Task: estimate the GGA-PBEsol result for Ta2NbN3 (space group R32) (+3.6% biaxial strain in the (0001) plane) (remark: without LO-TO splitting).
Answer: highest Γ-point phonon frequency 535 cm⁻¹

Task: estimate the PET-OMAD-S (machine-learned potential) result for cubic NbO (space group Pm3̄m) (remark: without LO-TO splitting).
Answer: highest Γ-point phonon frequency 481 cm⁻¹